Calculations on Rb2CuAuI6 (I4/mmm) with HSE06 yield a formation enthalpy of -0.8 eV per atom.

With LDA, we obtain for tetragonal NbPd intermetallic (P4/mmm, no. 123) (remark: doubtful: it includes the strain energy of another functional's geometry) a formation enthalpy of -0.3 eV per atom.